Calculated properties

Task: estimate the HSE06 on r²SCAN geometries result for an O atom (bonded to 1 In and 2 Zn; 3.44 Å from the defect) at interstitial H (charge -1; as a hydroxyl; nearest metals Ga at 2.3 Å, Ga at 2.4 Å, In at 2.8 Å, In at 2.8 Å and Zn at 2.9 Å) in amorphous In-Ga-Zn oxide (In:Ga:Zn = 1:1:2) (remark: such values missed their lab check; a learned potential made the glass; it may ionize in a larger cell; metals trap two of the electrons, and in HSE06 such forms are almost never as stable as charge +1; includes a lasting rearrangement of the glass).
Answer: ¹⁷O quadrupole coupling constant (C_Q) 4.60 MHz

Q: What does HSE06 on r²SCAN geometries give for an O atom (bonded to 3 In; 3.84 Å from the defect) at interstitial H (charge -1; as a hydroxyl; nearest metals Zn at 2.4 Å, Zn at 2.5 Å, Zn at 2.5 Å, Zn at 2.6 Å and In at 3.0 Å) in non-crystalline In-Zn oxide of metal composition In:Zn = 2:1 (remark: such values missed their lab check; a learned potential made the glass; it may ionize in a larger cell; metals trap two of the electrons, and in HSE06 such forms are almost never as stable as charge +1)?
A: The ¹⁷O quadrupole coupling constant (C_Q) is 4.71 MHz.

Q: What does LAK on r²SCAN geometries give for an O atom (bonded to 1 Ga and 2 Zn; to 1 Ga and 3 Zn without the defect; 2.53 Å from the defect) at an O vacancy (charge +2; the missing O was bonded to 1 Ga and 2 Zn; nearest metals Zn at 2.2 Å, Ga at 2.7 Å, Zn at 2.8 Å, Zn at 3.0 Å and Ga at 3.5 Å) in melt-quenched amorphous InGaZnO4 (quench rate 3 K/ps) (remark: such values missed their lab check; a learned potential made the glass; includes a lasting rearrangement of the glass)?
A: The ¹⁷O quadrupole coupling constant (C_Q) is 5.08 MHz.

Q: What does HSE06 on r²SCAN geometries give for an O atom (bonded to 3 Ga; 3.83 Å from the defect) at interstitial H (charge -1; as a hydroxyl; nearest metals Ga at 2.6 Å, In at 2.7 Å, Ga at 2.8 Å, Ga at 3.1 Å and Ga at 3.2 Å) in non-crystalline In-Ga oxide of metal composition In:Ga = 1:5 (remark: such values missed their lab check; a learned potential made the glass; metals trap two of the electrons, and in HSE06 such forms are almost never as stable as charge +1; includes a lasting rearrangement of the glass)?
A: The ¹⁷O quadrupole coupling constant (C_Q) is 5.69 MHz.

Task: estimate the LAK on r²SCAN geometries result for an O atom (bonded to 1 In, 1 Ga and 1 Zn; 2.93 Å from the defect) at an O vacancy holding one H (charge +1; as H on metal; the missing O was bonded to 3 In; nearest metals In at 2.1 Å, In at 2.3 Å, In at 2.5 Å, Zn at 3.4 Å and In at 3.5 Å) in amorphous In-Ga-Zn-O (In:Ga:Zn = 5:1:6) (remark: such values missed their lab check; a learned potential made the glass).
Answer: ¹⁷O quadrupole coupling constant (C_Q) 3.62 MHz

Q: What does LAK on r²SCAN geometries give for an O atom (bonded to 3 In and 1 Zn; 3.32 Å from the defect) at an O vacancy with one H 2.5 Å away (charge -1; as H on metal; the missing O was bonded to 2 In, 1 Ga and 1 Zn; the metals nearest to the vacant site are In at 1.8 Å, In at 1.9 Å, In at 2.7 Å, In at 3.3 Å and Ga at 3.6 Å) in amorphous In-Ga-Zn-O (In:Ga:Zn = 5:1:3) (remark: such values missed their lab check; a learned potential made the glass; it may ionize in a larger cell; metals trap two of the electrons, and in HSE06 such forms are almost never as stable as charge +1)?
A: The ¹⁷O quadrupole coupling constant (C_Q) is -1.78 MHz.

Q: What does HSE06 on r²SCAN geometries give for an O atom (bonded to 1 In, 2 Ga and 1 Zn; 2.30 Å from the defect) at an O vacancy (charge +2; the missing O was bonded to 1 In, 1 Ga and 1 Zn; nearest metals Ga at 2.0 Å, Zn at 2.3 Å, In at 2.8 Å, Ga at 3.1 Å and Zn at 3.1 Å) in amorphous In-Ga-Zn-O (In:Ga:Zn = 1:4:1) (remark: such values missed their lab check; a learned potential made the glass; includes a lasting rearrangement of the glass)?
A: The ¹⁷O quadrupole coupling constant (C_Q) is 2.52 MHz.

Q: What does HSE06 on r²SCAN geometries give for an O atom (bonded to 2 In and 1 Ga; to 3 In and 1 Ga without the defect; 1.82 Å from the defect) at interstitial H (charge +1; as a hydroxyl; nearest metals Zn at 2.4 Å, Ga at 2.4 Å, In at 2.4 Å, Zn at 2.6 Å and In at 2.7 Å) in amorphous In-Ga-Zn-O (In:Ga:Zn = 2:1:3) (remark: such values missed their lab check; a learned potential made the glass; includes a lasting rearrangement of the glass)?
A: The ¹⁷O quadrupole coupling constant (C_Q) is 4.70 MHz.

Task: estimate the r²SCAN with semicore states result for an O atom (bonded to 2 In and 2 Zn at 2.04 to 2.28 Å) in non-crystalline In-Zn oxide of metal composition In:Zn = 1:2 (defect-free, quenched sample 5) (remark: such values missed their lab check; a learned potential made the glass).
Answer: ¹⁷O quadrupole coupling constant (C_Q) -2.78 MHz

Task: estimate the HSE06 on r²SCAN geometries result for an O atom (bonded to 1 In and 3 Zn; 3.06 Å from the defect) at an O vacancy with one H 4.1 Å away (charge -1; as H on metal; the missing O was bonded to 1 In and 3 Zn; the metals nearest to the vacant site are In at 1.4 Å, Zn at 1.8 Å, Zn at 2.1 Å, Zn at 2.7 Å and Zn at 3.3 Å) in non-crystalline In-Zn oxide of metal composition In:Zn = 1:3 (remark: such values missed their lab check; a learned potential made the glass; it may ionize in a larger cell; metals trap two of the electrons, and in HSE06 such forms are almost never as stable as charge +1).
Answer: ¹⁷O quadrupole coupling constant (C_Q) -1.37 MHz

Task: estimate the HSE06 on r²SCAN geometries result for an O atom (bonded to 1 Ga and 2 Zn; 2.41 Å from the defect) at interstitial H (charge -1; as H on metal; nearest metals Zn at 1.6 Å, Zn at 1.7 Å, Zn at 2.8 Å, Ga at 3.0 Å and Zn at 3.1 Å) in non-crystalline Ga-Zn oxide of metal composition Ga:Zn = 2:1 (remark: such values missed their lab check; a learned potential made the glass; usually not the lowest form at this charge).
Answer: ¹⁷O quadrupole coupling constant (C_Q) 6.15 MHz

Q: What does LAK on r²SCAN geometries give for an O atom (bonded to 2 Ga and 1 Zn; 2.94 Å from the defect) at an O vacancy holding one H (charge -1; as H on metal; the missing O was bonded to 1 Ga and 3 Zn; nearest metals Zn at 1.7 Å, Zn at 1.9 Å, Ga at 2.2 Å, Zn at 2.6 Å and Ga at 3.2 Å) in non-crystalline Ga-Zn oxide of metal composition Ga:Zn = 1:1 (remark: such values missed their lab check; a learned potential made the glass; metals trap two of the electrons)?
A: The ¹⁷O quadrupole coupling constant (C_Q) is 5.07 MHz.